AlN, P(N), charge +3, spin 1/2, about C1 symmetry, nucleus: Al with 3 N at 1.82 to 1.87 Å and 1 P at 2.22 Å, 2.22 Å from the atom with the most spin
functional: PBEsol on HSE06 geometries
remark: a lower, rearranged state exists; the isotropic part lacks core polarization
isotropic ²⁷Al hyperfine coupling a: -10.9 MHz
axial ²⁷Al hyperfine coupling b (A∥ = a + 2b): -0.14 MHz

alpha-Al2O3 (space group R-3c, rhombohedral), H(i)–Mg(Al), charge +1, spin 1/2, about C1 symmetry, nucleus: Al with 6 O at 1.84 to 2.05 Å, 1.99 Å from the atom with the most spin
functional: PBEsol on HSE06 geometries
remark: this charge is never the stable one; the isotropic part lacks core polarization
isotropic ²⁷Al hyperfine coupling a: -11.5 MHz
axial ²⁷Al hyperfine coupling b (A∥ = a + 2b): 0.54 MHz